PBEsol + Kubo-Greenwood predicts that vanadium atoms randomly occupying molybdenum lattice sites in Mo (space group Im-3m, cubic) (25.0 defects per 100 lattice sites, static lattice, directionally averaged) has a residual (zero-temperature) resistivity of 5.5 micro-ohm cm and a ρ_res/c (c = defect concentration) of 0.22 μΩ cm per % of sites.
HSE06 gives Mn on Hf's site in HfSiO4 (space group I41/amd) (charge +2, spin 5/2, about Cs symmetry) a spin population summed over all Hf atoms of -0.01 electrons, a spin population summed over all Mn atoms of 3.03 electrons, a spin population summed over all O atoms of 1.99 electrons and a spin population summed over all Si atoms of -0.01 electrons.
HSE06 on r²SCAN+rVV10 geometries predicts that Ca and Ge co-doped wurtzite AlN (4.17% and 4.17% of cation sites, respectively) (zero pressure, single Al44Ca2Ge2N48 SQS realization, lowest switching path found with all atoms free to move independently, 48 f.u.) has a calculated E_gap (at the transition state) of 4.46 eV.
PBEsol predicts that ZrO2:(La,Mo) in the polar Pca2₁ phase, on 12.5% and 6.25% of cation sites respectively (zero stress, single Zr26La4Mo2O64 SQS, homogeneous polarization switching via Pbcm, O ions crossing the cation planes) (remark: the same calculation in r2SCAN+rVV10 missed its lab check; real films switch at far lower fields) has an intrinsic switching field from the maximum slope of the energy path, forward of 14.9 MV/cm and an intrinsic coercive field from the maximum slope of the switching path, backward of 18.6 MV/cm.
r²SCAN+rVV10 predicts that the etch step (*N)Si(OH)3 + H2O(g) + H2O(g) → *NH + H2O(g) + Si(OH)4(g) (H2O breaking the last Si-N back bond, with a second H2O as the proton's relay; once the site has reacted with 2 H2O) on amorphous Si3N4 with 4.3 NH2 and 4.3 NH per nm² (at the Si that starts bonded to O at 1.62, O at 1.64, O at 1.64 and N at 1.75 Å, whose 1.75 Å bond breaks, 1.16 nm² cell) (remark: this method missed its lab check on barriers; a higher saddle may lie on the way; a lower path may exist; its edge-sharing tetrahedra may be unusually reactive; one patch of a glass that a learned potential made; one site of one small amorphous model; the surface is metastable, as it has a lower form) has an energy barrier from the adsorbed reactants to the transition state of 2.19 eV, a transition state energy E_TS referenced to the free reactants of 0.87 eV and a reverse activation energy relative to the adsorbed products of 2.56 eV.
r²SCAN+rVV10 gives the reaction Zn(C2H5)2(g) → ZnC2H5* + C2H5* (dissociative adsorption; ZnC2H5 goes to the P atom and C2H5 to the In atom) at two bonded surface atoms (bare In and bare P) on clean (110) surface of InP (periodic cell with a 1.47 nm² cross section) an outward dipole moment of the cell at the transition state relative to the unreacted surface of 0.14 e Å and a Δμ⊥ of the cell (outward), products adsorbed relative to the surface before the step of 0.26 e Å.
RPBE//rev-vdW-DF2 gives the reaction Ir(Me-amd)(CO)2* → Ir(CO)2* + Me-amd* on Ir(111) precovered with 15.5 Zn per nm² (1.61 nm² cell, Me-amd: N,N'-dimethylacetamidinate) (remark: DFT didn't follow the whole path) a transition-state energy referenced to the vapor-phase reactant of 0.99 eV and a change in apparent activation energy relative to the clean surface, both measured from the gas phase of 1.64 eV.
rev-vdW-DF2 gives the formation of SiH2Cl* and Cl* from SiH2Cl2* on the Co/Si-terminated CoSi(100) slab with CH2CHCH2 preadsorbed at a surface density of 3.4 nm⁻² (simulation cell of 1.17 nm² in the surface plane) (remark: not checked against measurements; the layer rearranges into a higher form than its reference, and a lower one may exist; an adsorbed state may be short-lived; it may split as it lands) a ΔE of reaction with adsorbates at infinite separation of -0.48 eV.
RPBE on rescaled rev-vdW-DF2 geometries gives subsurface interstitial S under the Rh(110) surface (1.6 S atoms/nm², most stable site 2.15 to 4.3 Å deep) (remark: the same calculation in rev-vdW-DF2 missed its lab check on pure metals; metastable, as a structure with a displaced host atom lies lower) an energy change on absorbing S from H2S(g) and releasing H2(g) (negative if energetically favourable) of 2.30 eV and an energy relative to the adsorbed state S* of 4.11 eV.
r²SCAN-D4//rev-vdW-DF2 predicts that solid Fe(C11H16N)2 (C11H16N has SMILES c1cc[c-](CN2CCCCC2)c1) (molecular crystal, SG P21/c, 2 f.u./primitive cell) (remark: the same calculation in rev-vdW-DF2 missed its lab check on differences between like compounds) has a static sublimation energy without vibrational contributions of 133.6 kJ mol⁻¹, a ΔH_subl at T = 298 K of 129.4 kJ mol⁻¹ and a D4 contribution to ΔE_sub (static) of 86.9 kJ mol⁻¹.
ωB97X-D3(BJ) predicts that the reactant complex of the gas-phase protolysis Ti(N(CH3)2)3Cp + CH3OH → Ti(N(CH3)2)3(CH3O) + CpH (spin singlet) has a molar entropy at 298 K and 1 bar referenced to the isolated reactants of -162.9 J/(mol K) and a sum of Hirshfeld charges on the atoms of the first reactant of 0.06 e.
HISS gives oxygen vacancy (V_O) close to the interface between amorphous La2O3 and amorphous SiO2 (d = 1.6 Å from interface 1 into a-SiO2, local coordination 2 × Si) (remark: one site in one model; shallow levels aren't counted; the defect moves or rebonds away from this site) a preferred charge state for a Fermi level at the valence band top of amorphous La2O3 of 2 e and a q at E_F = E_CBM of amorphous La2O3 of 0.00 e.